Simulation summary

With DFT-r2SCAN, we obtain for tetragonal Th5Ge4As (space group I4/m, tetragonal) a cell volume per atom of 28.1 Å³ per atom.
With DFT-r2SCAN, we obtain for tetragonal lanthanum magnesium silicide (LaMgSi) (space group P4/nmm, tetragonal) a L* value of 77, a CIE a* of 2, a b* coordinate in CIELAB colour space of -2 and a chroma C* of 3.
Calculations on orthorhombic lithium praseodymium germanide (LiPrGe2) (space group Pnma, orthorhombic) with DFT-r2SCAN yield a free-carrier plasma frequency of 2.46 eV, an rms Fermi velocity ⟨v_F²⟩^(1/2) of 4.29 ×10⁵ m/s, a product of resistivity and mean free path of 36.9 ×10⁻¹⁶ Ω m², a smallest intraband plasma frequency of 1.84 eV, a plasma frequency along the direction where it is highest of 3.24 eV and a resistivity scaling figure of merit ρλ for the best axis of 23.8 ×10⁻¹⁶ Ω m².
With DFT-r2SCAN, we obtain for CaCu2In3 (space group Cmcm) a mean Ca Bader volume of 16.6 Å^3, a mean Cu Bader volume of 17.3 Å^3 and a mean In Bader volume of 25.6 Å^3.
With r2SCAN+SOC, we obtain for Hf2MnCo6 (space group Fmmm) a magnetocrystalline anisotropy energy per unit volume of 1.25 MJ/m³, a magnetic anisotropy energy (MAE) of 0.13 meV per magnetic atom, an anisotropy field of 2.8 T, a hardness parameter κ of 1.13, an upper limit of the energy product of 245 kJ/m³ and a spin magnetization of 1.11 T.
Calculations on La4RuRh (space group C2/c) with DFT-r2SCAN yield a wavelength of the reflectance dip of 450 nm and a R_min at the reflectivity dip of 48 %.
Calculations on orthorhombic potassium calcium aluminum telluride (KCaAlTe3) (space group Cmcm, orthorhombic) with r2SCAN+rVV10 yield an E_f of -1.24 eV per atom.
With DFT-r2SCAN, we obtain for tetragonal Mg2PdSn intermetallic (space group P4/mmm, tetragonal) an intensity reflection coefficient at 450 nm of 62 %, an intensity reflection coefficient at 550 nm of 83 %, an intensity reflection coefficient at 633 nm of 87 % and an intensity reflection coefficient at 650 nm of 87 %.